{"compound": "InGa2Al3P6(100) surface", "space_group": "C2, #5", "system": "17.6 Å thick film", "method": "WC", "IP [eV]": 5.55}
{"compound": "Mo3S2Se4", "system": "sheet", "method": "r²SCAN", "remark": "doubtful", "IP [eV]": 5.53}
{"compound": "AlB2N3", "system": "O-on-N substitution in a sheet, doped with 8.33% oxygen", "method": "TASK", "IP [eV]": 1.95}
{"compound": "MgPb2S3(100) surface", "space_group": "Immm, #71", "system": "7.9 Å thick film", "method": "PBEsol", "IP [eV]": 4.57}
{"compound": "Li2PtH6(111) surface", "space_group": "Fm-3m, #225", "system": "3.8 Å thick film", "method": "PBEsol", "IP [eV]": 6.07}
{"compound": "Sn2ZnO3", "space_group": "Pmn21", "system": "sheet, 2 layers", "method": "HLE16", "IP [eV]": 5.93}
{"compound": "Fr4RbBr5(010) surface", "space_group": "Immm, #71", "system": "14.5 Å thick film", "method": "r²SCAN", "IP [eV]": 5.84}
{"compound": "CdZn2O3(100) surface", "space_group": "I-4m2, #119", "system": "5.0 Å thick film", "method": "PBEsol", "IP [eV]": 5.60}
{"compound": "Li4CuNCl2(010) surface", "space_group": "Immm, #71", "system": "14.7 Å thick film", "method": "PBEsol", "remark": "doubtful: the smearing may have much effect on the result", "IP [eV]": 1.81}
{"compound": "RbScS2(11-20) surface", "space_group": "R-3m, #166", "system": "5.7 Å thick film", "method": "HISS", "IP [eV]": 4.97}
{"compound": "TiSiO4", "space_group": "P-421m", "system": "(001) surface, 5.7 Å film", "method": "revTPSS", "IP [eV]": 7.58}
{"compound": "CsAsH(010) surface", "space_group": "C2/m, #12", "system": "11.3 Å thick film", "method": "HSEsol", "IP [eV]": 2.41}
{"compound": "RuAsSe(110) surface", "space_group": "P2_1/c, #14", "system": "8.2 Å thick film", "method": "LDA", "IP [eV]": 5.18}
{"compound": "Hg3STe2(010) surface", "space_group": "Cmc2_1, #36", "system": "7.7 Å thick film", "method": "r²SCAN", "IP [eV]": 5.32}
{"compound": "MoSTe", "system": "W-on-Mo substitution (8-fold site) in a sheet, 1 of 12 replaced", "method": "PBEsol", "IP [eV]": 5.17}
{"compound": "BeCdSe2", "space_group": "I-42d", "system": "(110) surface, 4.0 Å film", "method": "PBEsol", "IP [eV]": 6.17}
{"compound": "Ga2Al3P5", "space_group": "C2", "system": "(100) surface, 17.3 Å film", "method": "PBEsol", "IP [eV]": 5.19}
{"compound": "antifluorite Rb2O(110) surface", "system": "14.2 Å thick film", "method": "TM", "IP [eV]": 2.18}
{"compound": "B4NP2As", "space_group": "Cm", "system": "(010) surface, 6.1 Å film", "method": "r²SCAN", "IP [eV]": 5.84}
{"compound": "CoOsF6(11-20) surface", "space_group": "R-3, #148", "system": "5.2 Å thick film", "method": "HSE06", "IP [eV]": 8.33}
{"compound": "TlCu3Se2(100) surface", "space_group": "C2/m, #12", "system": "13.8 Å thick film", "method": "HISS+SOC", "IP [eV]": 4.60}
{"compound": "beta-CsBiS2(001) surface", "space_group": "P2_1/c, #14", "system": "10.8 Å thick film", "method": "HSE06", "IP [eV]": 4.84}
{"compound": "SrMgH4", "space_group": "Cmc21", "system": "(010) surface, 19.9 Å film", "method": "r²SCAN", "IP [eV]": 5.08}
{"compound": "BeTlSbCl6", "space_group": "P3, #143", "system": "nanosheet, layer count 1", "method": "rev-vdW-DF2", "remark": "doubtful", "IP [eV]": 4.90}